DFT results

compound	space group	case	functional	remark	axial ¹⁹⁵Pt hyperfine coupling b (A∥ = a + 2b) [MHz]
zinc-blende GaAs	F-43m	interstitial Pt, charge +1, spin 1/2, about C1 symmetry, nucleus: Pt with 3 As at 2.36 to 2.62 Å and 3 Ga at 2.43 to 2.73 Å, part of the defect, 2.36 Å from the atom with the most spin	PBEsol on HSE06 geometries	transition-metal guests' couplings missed their lab check; the orbital term is left out, and may be large	-54.0
diamond cubic elemental silicon	-	substitutional Pt impurity adjacent to a substitutional S impurity, charge 0, spin 1, about C3v symmetry, nucleus: Pt with 3 Si at 2.32 to 2.33 Å and 1 S at 2.42 Å, part of the defect and with the most spin	DD-PBE0 on HSE06 geometries	transition-metal guests' couplings missed their lab check; the ground state is unsure; sensitive to the k-mesh; rough, as it's sensitive to the k-mesh; the orbital term is left out, and may be large	-127
wurtzite aluminium nitride	-	Pt-on-Al substitution, charge +2, spin 1/2, about Cs symmetry, nucleus: Pt with 4 N at 1.97 to 2.03 Å, part of the defect and with the most spin	DD-PBE0 on HSE06 geometries	transition-metal guests' couplings missed their lab check; the orbital term is left out, and may be large	287